{"formula": "nitrogen incorporated in place of oxygen in an amorphous In-Ga-O network (In-to-Ga ratio of 1 to 2)", "case": "at an O site originally bonded to Ga at 1.84 Å, In at 2.11 Å, In at 2.19 Å, Fermi level at the conduction band minimum, against ½N2 and ½O2", "xc": "r2SCAN", "remark": "a learned potential made the glass; not checked against measurements, and a related check on crystals missed; one site in one model; includes a lasting rearrangement of the glass", "ΔEf (charge +1) [eV]": 5.33}
{"formula": "dissociation of SiH2N(C(CH3)(NCH3))(CH3)* into SiHN(C(CH3)(NCH3))(CH3)* and H* on Ru(0001)", "xc": "harmonic transition-state theory on rev-vdW-DF2", "remark": "this method missed its lab check on barriers", "log10 of the reverse rate constant in s⁻¹ at 300 °C, per site at unit coverages": 11.5}
{"formula": "amorphous mixed oxide of indium, gallium and zinc in the atomic proportions 4:1:1", "case": "In atom (bonded to 6 O; 2.38 Å from the defect) at interstitial H (charge -1; as a hydroxyl; nearest metals In at 2.4 Å, In at 2.5 Å, In at 2.8 Å, In at 2.9 Å and In at 2.9 Å)", "xc": "r2SCAN", "remark": "not checked against measurements; a learned potential made the glass; it may ionize in a larger cell; metals trap two of the electrons, and in HSE06 such forms are almost never as stable as charge +1; includes a lasting rearrangement of the glass; without the cell's charged background, about 0.2 eV higher per unit of positive charge; with the core hole its sign may differ", "initial-state indium 1s core-electron binding energy minus its mean value in the film without defects [eV]": 0.38, "initial-state In 1s core-level shift (CLS) from the same atom's binding energy in the pristine structure [eV]": 0.08}
{"formula": "first transition state for Al-O bond cleavage by F⁻ in the Al2O3 cluster model AlF2(H2O)-OAl(OH)2(H2O) in water", "case": "3 further explicit waters, etchant at 1 mol/L, a path on which the metal first binds the new group; at this point: Al-F forms and H transfer", "xc": "B3LYP-D4/C-PCM", "interatomic distance r(Al-O) for the bond to the departing group [angstrom]": 1.814, "imaginary frequency (absolute value) [cm^-1]": 144, "Al···F distance for the bond being formed [angstrom]": 2.378, "∠(forming bond, bond to LG) [deg]": 81}
{"formula": "reaction H2SO4 + Si(OH)3(OSi(OH)3) → Si(OH)3(OS(O)2(OH)) + Si(OH)4 in aqueous solution", "case": "undissociated molecules at 1 mol/L in pure water, no explicit solvent", "xc": "r2SCAN-D4/SMD//B3LYP-D4", "remark": "checked against only a few measurements", "ΔG_rxn at 25 °C [kJ mol⁻¹]": 14.3}
{"formula": "gas-phase reaction CH2CCHC(CH2)OH → CH2CCHCCH + H2O", "xc": "rev-vdW-DF2//PBE0-D3(BJ)", "remark": "the same calculation in ωB97M-V missed its lab check on main-group barriers", "activation enthalpy ΔH‡ at 298 K, one step [kJ mol⁻¹]": 267.6}
{"formula": "HCl adsorption complex on clean Pt(111)", "case": "coverage 0.94 per nm², intact", "xc": "r2SCAN+rVV10", "remark": "this method missed its lab check; at best metastable, as a reacted form is lower in r2SCAN+rVV10", "adsorption energy (negative if bound) [eV]": -0.35}
{"formula": "fifth transition state in the aqueous cleavage of the Si-N bond of Si(NH2)2F-NHSiH3 (a cluster model of silicon nitride) by H2F3⁻", "case": "3 further explicit waters, etchant at 1 mol/L, associative path; at this point: 2 H transfers", "xc": "B3LYP-D4/C-PCM", "interatomic distance r(Si-N) for the bond to the departing group [angstrom]": 1.873, "imaginary frequency (absolute value) [cm^-1]": 796}
{"formula": "Pt in place of one Si atom 3.1 Å below the Ni-terminated δ-Ni2Si(100) surface", "case": "axes b < a < c", "xc": "r2SCAN+rVV10 on rescaled rev-vdW-DF2 geometries", "remark": "the same calculation in rev-vdW-DF2 missed its lab check on pure metals; the clean slab may be magnetic; a whole plane shifted sideways, so it may depend on the slab's size", "E_f(Pt_Si) with respect to solid Pt and Si [eV]": 2.25}
{"formula": "gas-phase reaction BiH2(NMe2) → BiH2 + NMe2", "xc": "ωB97M-V//PBE0-D3(BJ)", "remark": "not checked against measurements", "enthalpy of bond dissociation at 298 K [kJ mol⁻¹]": 160.0, "ΔG (298 K, 1 bar) [kJ mol⁻¹]": 110, "ΔG (500 K, 1 bar) [kJ mol⁻¹]": 77, "ΔG (700 K, 1 bar) [kJ mol⁻¹]": 44}
{"formula": "ring opening of adsorbed cyclo[CCCCHCH] to adsorbed CCHCHCC on Al-terminated RuAl(100)", "xc": "harmonic transition-state theory on r2SCAN+rVV10//rev-vdW-DF2", "remark": "the same calculation in rev-vdW-DF2 missed its lab check on barriers", "log10 of the forward rate constant in s⁻¹ at 200 °C": -1.6, "log10 of the forward rate constant in s⁻¹ at 300 °C": 1.0, "log10 of the forward rate constant in s⁻¹ at 400 °C": 2.9, "log10 kr (s⁻¹) for the reverse reaction at 300 °C": 5.5}
{"formula": "gas-phase reaction cyclo[C(CH3)CH2CH2CH2CH] → cyclo[C(CH3)CHCH2CH2CH] + H", "xc": "r2SCAN-D4//PBE0-D3(BJ)", "remark": "not checked against measurements", "reaction enthalpy at 298 K [kJ mol⁻¹]": 327.8}
{"formula": "reactant complex of the gas-phase ligand exchange Ni(CH2CHCH2)Cp + Al(CH3)3 → Ni(CH2CHCH2)(CH3) + Al(CH3)2Cp", "case": "singlet", "xc": "ωB97X-D3(BJ)", "entropy relative to the separated reactants at 298 K and 1 bar [J/(mol K)]": -176.3, "sum of Hirshfeld charges on the atoms of the first reactant [e]": 0.18}
{"formula": "Al(N(CH3)2)2Br(ads) on Al3Ta(110) (Al termination)", "xc": "rev-vdW-DF2", "shortest Al–Ta bond length between adsorbate and surface [angstrom]": 2.81, "shortest adsorbate-surface Al-Al bond length [angstrom]": 2.84, "shortest N–Al bond length between adsorbate and surface [angstrom]": 2.02, "aluminum–bromine bond length in the adsorbate [angstrom]": 2.39, "aluminum–nitrogen bond length in the adsorbate [angstrom]": 2.02, "carbon–nitrogen bond length in the adsorbate [angstrom]": 1.48}
{"formula": "hydroxylated MgO(111), with 13.1 bridging OH per nm²", "case": "surface O atom (bonded to H and 3 Mg, and to Hf of the adsorbate; 0.2 Å above the adsorbate-free surface's top heavy atom; one of 2 alike) beside the adsorbed product of the step O-H* + HfCl4 → O-HfCl3* + HCl, coverage 1.09 per nm²", "xc": "HSE06 ΔSCF on r2SCAN+rVV10 geometries", "remark": "its lab check passed, but had no case like this; the product may have lower forms", "BE(O 1s) relative to E_vac of the surface prior to adsorption (single-line experimental calibration) [eV]": 534.57, "O 1s BE shift from the substrate signal [eV]": 2.48}
{"formula": "sphalerite-type AlN with Ge occupying 6.25% of the cation sublattice and compensating vacancies occupying 2.08% of it", "case": "stress-free, one quasi-random Al44Ge3N48 cell", "xc": "PBEsol", "remark": "not checked against measurements", "energy relative to the wurtzite phase [meV per formula unit]": 45.9}
{"formula": "aqueous [Fe(CN)5(H2O)]²⁻", "case": "octahedral, doublet, ligand bound by 5 C; ligand, in any protonation state: cyanide", "xc": "B3LYP-D4/C-PCM with 12 explicit outer waters", "mean Fe–C_ligand bond distance [angstrom]": 1.954, "d_avg(Fe–OH₂) [angstrom]": 1.966, "nHB donated to outer-shell waters": 2, "total number of HBs accepted from the outer solvating waters": 8}
{"formula": "slab model of the orthorhombic Pca21 HfO2 (100) surface (free-standing, 6 cation layers)", "case": "polar axis c, 1×2 cell, bare, doped with 2 N for O and 1 O vacancy per 51 Å² cell, dopants in the middle layers", "xc": "r2SCAN+rVV10", "remark": "not checked against measurements; the doped film is only metastable", "N solution energy E_sol (NH3 as source, H2O as by-product) [eV per N]": 3.488, "abs. change in face-to-face E_vac offset (doped vs. undoped) [eV]": 0.16}
{"formula": "α-quartz silicon(IV) oxide", "sg": "#154", "case": "N–B defect pair (N_O–B_Si), charge 0, spin 1, about C1 symmetry, nucleus: O with 1 B at 1.42 Å and 1 Si at 1.60 Å, 2.43 Å from the atom with the most spin", "xc": "DD-PBE0 on HSE06 geometries", "remark": "the ground state is unsure; HSE06, which gave the structure, may spread the hole too far", "isotropic hyperfine parameter a for ¹⁷O [MHz]": -5.15, "¹⁷O axial hyperfine parameter b with A∥ = a + 2b [MHz]": -2.23, "eQV_zz/h at the ¹⁷O nucleus [MHz]": -6.32, "net spin within the atom's Voronoi cell [electrons]": 0.023}
{"formula": "HCl* → Cl* + H* on Cl-precovered Rh(111) (7.0 Cl atoms/nm²)", "case": "1.01 nm² cell", "xc": "r2SCAN+rVV10//rev-vdW-DF2", "remark": "not checked against measurements; the slab's lower magnetic state isn't used", "ΔEr (each adsorbed species calculated separately) [eV]": -0.44}
{"formula": "zinc-blende SiGe", "sg": "F-43m", "case": "interstitial N, an ordered alloy, in the lowest form on its migration path", "xc": "HSE06", "remark": "not checked against measurements", "defect relaxation volume in charge state -1 at EF = E_VBM [Å³]": 6.9, "trace of the relaxation volume tensor for q = -1, EF at the CBM [Å³]": 9.7}
{"formula": "amorphous mixed oxide of indium, gallium and zinc in the atomic proportions 1:1:4", "case": "O atom (bonded to 1 In and 3 Zn; 3.06 Å from the defect) at an O vacancy holding one H (charge -1; as H on metal; the missing O was bonded to 4 Zn; nearest metals Zn at 1.5 Å, Zn at 1.7 Å, In at 2.1 Å, Zn at 2.7 Å and Zn at 3.3 Å)", "xc": "r2SCAN", "remark": "not checked against measurements; a learned potential made the glass; it may ionize in a larger cell; metals trap two of the electrons, and in HSE06 such forms are almost never as stable as charge +1; without the cell's charged background, about 0.2 eV higher per unit of positive charge; with the core hole its sign may differ", "initial-state oxygen 1s core-electron binding energy minus its mean value in the film without defects [eV]": -0.07, "initial-state O 1s core-level shift (CLS) from the same atom's binding energy in the pristine structure [eV]": 0.16}
{"formula": "(0001) surface of β-Si3N4 with NH2 and NH coverages of 6.0 and 6.0 nm⁻²", "case": "C atom (in C5H13O2Si; bonded to 3 H and O; 3.2 Å above the adsorbate-free surface's top heavy atom) of the adsorbed product of the step N-H* + Si(nPr)(OMe)3 → N-Si(nPr)(OMe)2* + MeOH, coverage 0.67 per nm²", "xc": "HSE06 ΔSCF on r2SCAN+rVV10 geometries", "remark": "its lab check passed, but had no case like this; the product may have lower forms", "BE(C 1s) relative to E_vac of the surface prior to adsorption (single-line experimental calibration) [eV]": 291.20}
{"formula": "adsorbed Ir monomer on Cu(110) stretched biaxially by 1.5%", "xc": "RPBE", "remark": "not checked against measurements; the adatom is metastable, as it's lower once it enters or rearranges the surface", "hopping barrier along the easiest diffusion direction [eV]": 0.481, "activation energy for adatom hopping in the second easiest direction [eV]": 1.978, "E_exch, barrier for swapping with a top-layer atom [eV]": 0.281}